DFT results

| crystal | space group | method | E$_{form}$ [eV per atom] | lab value |
|---|---|---|---|---|
| θ-tantalum nitride | - | DFT-r2SCAN | -1.33 | TaN (hexagonal): formation enthalpy = -251 kJ/mol (298 K) |
| monoclinic CuV$_{2}$O$_{6}$ (copper metavanadate) | #14 | r²SCANh | -2.11 | - |
| orthorhombic TaAlSi (tantalum aluminum silicide) | #63 | DFT-PBEsol | -0.39 | - |
| rhombohedral Bi$_{2}$SeS$_{2}$ | #160 | DFT-r2SCAN | -0.42 | - |
| tetragonal Pr$_{2}$ZnSb$_{4}$ (praseodymium zinc antimonide) | #115 | DFT-r2SCAN | -0.88 | - |
| monoclinic HgCd$_{2}$ZnSb$_{4}$ (mercury cadmium zinc antimonide) | #4 | DFT-HSE06 | -0.07 | - |
| Pa3Tc2RhSn3 | P-6 | DFT-r2SCAN | -0.48 | - |
| trigonal GdYCu$_{2}$O$_{4}$ (gadolinium yttrium copper oxide) | #164 | DFT-r2SCAN | -2.54 | - |
| K3TaNb2(BO3)6 | P-1 | DFT-r2SCAN | -2.71 | - |
| hexagonal Sm$_{12}$Ni$_{27}$Sb$_{20}$ (samarium nickel antimonide) | #174 | r²SCAN+rVV10 | -0.66 | - |
| tetragonal TlAuS (thallium gold sulfide) | #137 | DFT-r2SCAN | -0.30 | - |
| monoclinic ZnN$_{2}$O$_{2}$F$_{4}$ | #12 | r²SCAN+rVV10 | -1.21 | - |
| orthorhombic ScSbSe$_{2}$S | #62 | DFT-r2SCAN | -1.15 | - |
| monoclinic HgAuGaTe$_{2}$I$_{2}$ | #4 | r²SCAN+rVV10 | -0.26 | - |
| hexagonal NaNbS$_{2}$ (sodium niobium sulfide) | #194 | r²SCAN+rVV10 | -1.45 | - |
| orthorhombic K$_{2}$NiO$_{3}$ (potassium nickel oxide) | #63 | r²SCAN+U | -1.18 | - |
| cubic zinc peroxide | - | r²SCANh | -0.90 | formation enthalpy = -300 kJ/mol |
| trigonal ScAl$_{5}$N$_{5}$ (scandium aluminum nitride) | #156 | DFT-r2SCAN | -1.54 | - |
| monoclinic AsTe$_{2}$ | #14 | r²SCAN+rVV10 | 0.04 | - |
| Y2Mo4O15 | P21/c | DFT-r2SCAN | -2.61 | - |
| cubic intermetallic Sc$_{3}$TiCo$_{4}$ | #229 | DFT-r2SCAN | -0.32 | - |
| orthorhombic Sc$_{5}$MoTcC$_{7}$ (scandium molybdenum technetium carbide) | #38 | DFT-r2SCAN | -0.40 | - |
| tetragonal Ag$_{4}$AsSe$_{4}$Cl | #82 | DFT-r2SCAN | -0.23 | - |
| hexagonal ZrPtGe (zirconium platinum germanide) | #186 | DFT-r2SCAN | -1.05 | - |
| trigonal CoSc$_{2}$Ta$_{3}$O$_{6}$F$_{12}$ | #147 | r²SCAN+rVV10 | -3.43 | - |
| rhombohedral Na$_{2}$Ca$_{3}$Br$_{6}$Cl$_{2}$ | #166 | r²SCAN+rVV10 | -2.24 | - |
| MnCd2In4Pb2 | Cmmm | DFT-r2SCAN | 0.06 | - |
| NbBeSi | P63/mmc | DFT-r2SCAN | -0.44 | - |
| tetragonal intermetallic CuGa$_{4}$ | #139 | vdW-DF-cx | -0.03 | - |
| MnPtSi | F-43m | DFT-r2SCAN | -0.55 | - |
| rhombohedral Li$_{2}$Pb$_{2}$Te$_{3}$ (lithium lead telluride) | #166 | HSE06+D3 | -0.74 | - |
| tetragonal SrBe$_{11}$As$_{2}$P$_{6}$ | #119 | r²SCAN+rVV10 | -0.42 | - |